{"formula": "MgCdTeS", "sg": "Cm", "xc": "r2SCAN0", "energy of mixing from MgCdS2 and MgCdTe2 in the Cm structure [meV/atom]": 13.80}
{"formula": "Cd2Mg2Te3S", "sg": "Cm", "xc": "r2SCAN+D3(BJ)", "remark": "doubtful: it includes the strain energy of another functional's geometry", "energy of mixing from MgCdS2 and MgCdTe2 in the Cm structure [meV/atom]": 10.07}